DFT results

wurtzite zinc oxide, N_O–V_Zn center, charge 0, spin 1/2, about C1 symmetry, nucleus: Zn with 4 O at 1.93 to 2.07 Å, 2.9 Å from the atom with the most spin by PBEsol on HSE06 geometries (remark: this charge is never the stable one; the isotropic part lacks core polarization) => a_iso(⁶⁷Zn) 3.32 MHz, Zn-67 anisotropic HFCC A_dip (A∥ = A_iso + 2A_dip) 0.73 MHz